Computed values

Calculations on aluminum replacing silicon neighboring boron replacing carbon (Al_Si–B_C) in 3C-silicon carbide (lowest-energy configuration for each charge state) with DD-r2SCAN (remark: not checked against measurements) yield a minimum principal component of the elastic dipole tensor, charge state -1, Fermi level at the valence band maximum (positive for expansion) of 6.5 eV, a second-largest principal value of the elastic dipole tensor Pij at q = -1 with the Fermi level at the valence band edge (positive sign for expansion) of 15.5 eV and a maximum principal elastic dipole, charge -1, EF − E_VBM = 0 (positive for expansion) of 15.5 eV.